DFT results

Q: What does PET-OMat-S (machine-learned potential) give for Al5CrV3 (Imm2, No. 44)?
A: The shear modulus (VRH average) is 48.48 GPa, the Hill-averaged Young's modulus is 128.1 GPa, the maximum phonon frequency at Γ (simulation cell) is 368.8 cm⁻¹, the Poisson's ratio ν_H in the Hill approximation is 0.321, the longitudinal sound speed in the polycrystalline material is 6.472 km s⁻¹ and the speed of sound (shear waves, polycrystal) is 3.321 km s⁻¹.

Task: estimate the SevenNet-l3i5 (machine-learned potential) result for NbO7SbSr2 (Cm, No. 8).
Answer: shear modulus (VRH average) 59.95 GPa, Hill-averaged Young's modulus 152.5 GPa, maximum phonon frequency at Γ (simulation cell) 819.6 cm⁻¹, Poisson's ratio ν_H in the Hill approximation 0.272, longitudinal sound speed in the polycrystalline material 6.060 km s⁻¹ and speed of sound (shear waves, polycrystal) 3.391 km s⁻¹

Task: estimate the PET-OMat-S+D3(BJ) (machine-learned potential) result for Mg2MnO6Pb (R3, No. 146).
Answer: shear modulus (VRH average) 81.60 GPa, Hill-averaged Young's modulus 207.1 GPa, C11 268.5 GPa, C12 104.3 GPa, C13 92.24 GPa and C33 233.1 GPa

Task: estimate the rigid-ion Morse (force field) result for ordered CaSi0.5Ge0.5O3 (Fm-3m, No. 225).
Answer: shear modulus (VRH average) 114.9 GPa, Hill-averaged Young's modulus 294.5 GPa, maximum phonon frequency at Γ (simulation cell) 999.9 cm⁻¹, Poisson's ratio ν_H in the Hill approximation 0.281, longitudinal sound speed in the polycrystalline material 9.099 km s⁻¹ and speed of sound (shear waves, polycrystal) 5.020 km s⁻¹